Crystal; Symmetry; System; Functional; Remark; Result
W3MoS8; Imm2; -; optB86b-vdW; -; harmonic average of the effective mass of holes over crystal directions 0.731 m0
tetragonal As₄CdGa₂Si; I4̄2m; -; r2SCAN; -; "harmonic average of the effective mass of holes over crystal directions 0.126 m0; Hill-averaged shear modulus G_H 40.93 GPa; Hill-averaged Young's modulus 102.7 GPa; C11 108.8 GPa; C12 49.65 GPa"
rhombohedral ordered Ga₀.₅Al₀.₅P; R3m; in the GaAlAs₂ lattice; PBEsol; -; harmonic average of the effective mass of holes over crystal directions 0.212 m0
triclinic ordered RbKAgAs₀.₅P₀.₅; P1; P1 chemical order, 67% hetero-pairs; PBEsol; doubtful; harmonic average of the effective mass of holes over crystal directions 2.644 m0
monoclinic C₁₆H₆F₄N₂O₂; P2₁/c; at 4 GPa; LDA; doubtful; harmonic average of the effective mass of holes over crystal directions 2.877 m0
wolframite-type MgMoO₄; -; -; PBEsol; doubtful; harmonic average of the effective mass of holes over crystal directions 2.957 m0
Ca2ZrTiO6; P4/mmm; -; AM05+U; doubtful; harmonic average of the effective mass of holes over crystal directions 1.459 m0
rhombohedral AsHSr; R3m; -1.5% (0001) biaxial strain; vdW-DF-cx; -; "harmonic average of the effective mass of holes over crystal directions 0.235 m0; strain energy 2.181 meV per atom; average in-plane stress (σ_xx + σ_yy)/2 (tensile > 0) -1.168 GPa"
cubic IrSbTe; P2₁3; -1% (111) biaxial strain; PBEsol; -; "harmonic average of the effective mass of holes over crystal directions 0.268 m0; strain energy 3.690 meV per atom; average in-plane stress (σ_xx + σ_yy)/2 (tensile > 0) -2.723 GPa"
monoclinic Cs₂H₂Te; C2/c; +2% (010) biaxial strain; MS-PBEl; doubtful; harmonic average of the effective mass of holes over crystal directions 2.590 m0
rhombohedral BiFO; R3̄m; -; HSE06+D3; doubtful; harmonic average of the effective mass of holes over crystal directions 1.604 m0
In2Al5P6As; R3m; -0.75% biaxial strain in the (11-20) plane; PBEsol; -; "harmonic average of the effective mass of holes over crystal directions 0.328 m0; strain energy 1.234 meV per atom; average in-plane stress (σ_xx + σ_yy)/2 (tensile > 0) -1.174 GPa"